DFT results

La4MnPdN4 (space group Cmmm) / SevenNet-0 (machine-learned potential) / cell volume per atom: 18.1 Å3/atom
LuCuO2 (space group R-3m) / SevenNet-l3i5 (machine-learned potential) / K_0: 117 GPa
Pd5VTe (space group P4/mmm, no. 123), uniaxial [001] strain of +1.5%, laterally clamped / DFT-r2SCAN / net spin moment: 0.00 Bohr magnetons per atom
Al3MoTi4 (space group P4/mmm, no. 123) / r2SCAN-L / ΔE_f: -0.35 eV atom⁻¹